Calculated properties

compound  space group  system  functional  adsorption energy of N by RPBE [eV]
hexagonal ZrO  P-62m  (10-11) surface  RPBE  -1.92